First-principles data

| Crystal | Case | Theory | Remark | Em(ΔV/V0 = -1.5%, hydrostatic strain) [eV] | Em(ΔV/V0 = +1.5%, hydrostatic strain) [eV] | Em at -2% biaxial (001) in-plane strain [eV] | Em at +2% biaxial (001) in-plane strain [eV] | Minimum hopping barrier among orientations at ε = -1% under uniaxial stress σ ∥ [100] [eV] | Minimum hopping barrier among orientations at ε = +1% under uniaxial stress σ ∥ [100] [eV] |
|---|---|---|---|---|---|---|---|---|---|
| 4H-CSi | vanadium hopping between interstitial positions, path: the lowest for long-range travel within one plane, charge +2 | DFT (r2SCAN) | the supercell may bias an open shell's anisotropy; not checked against measurements | 3.462 | 3.258 | 3.199 | 3.427 | 3.290 | 3.340 |